{"formula": "amorphous Al2O3 with 7.2 OH per nm²", "case": "inhibitor layer of ethanol (bound by EtOH + OH* → C2H5O* + H2O), 1.11 nm² cell", "xc": "ωB97M-V//r2SCAN+rVV10", "remark": "r2SCAN+rVV10 missed its lab check on layers' densities and losses; one patch of a glass that a learned potential made; the slab has a lower form", "saturation density of molecules, until sites are exhausted or further molecules bind over 0.6 eV more weakly than the first [molecules per nm²]": 6.3}
{"formula": "amorphous Si₃N₄ with 4.3×10¹⁴ cm⁻² NH₂ and 4.3×10¹⁴ cm⁻² NH", "case": "inhibitor layer of ethanethiol (bound by EtSH + NH2* → C2H5S* + NH3), lateral cell area: 1.16 nm²", "xc": "ωB97M-V//r2SCAN+rVV10", "remark": "r2SCAN+rVV10 missed its lab check on layers' densities and losses; one patch of a glass that a learned potential made; the slab has a lower form; this layer may not form", "saturation density of molecules, until sites are exhausted or further molecules bind over 0.6 eV more weakly than the first [molecules per nm²]": 3.4}
{"formula": "bare Mo(110)", "case": "inhibitor layer of butanoic acid (bound by nPrCOOH → C4H7O* + O* + ½ H2), 1.54 nm² cell", "xc": "r2SCAN+rVV10", "remark": "this method missed its lab check on layers' densities and losses; the first product reacted further", "saturation density of molecules, until sites are exhausted or further molecules bind over 1.9 eV more weakly than the first [molecules per nm²]": 3.9}
{"formula": "amorphous SiO₂ surface bearing 4.1 OH groups per nm²", "case": "inhibitor layer of pivalic acid (bound by tBuCOOH + OH* → C5H9O2* + H2O), lateral cell area: 1.45 nm²", "xc": "rev-vdW-DF2//r2SCAN+rVV10", "remark": "r2SCAN+rVV10 missed its lab check on layers' densities and losses; one patch of a glass that a learned potential made; the slab has a lower form", "saturation density of molecules, until sites are exhausted or further molecules bind over 0.7 eV more weakly than the first [molecules per nm²]": 2.8}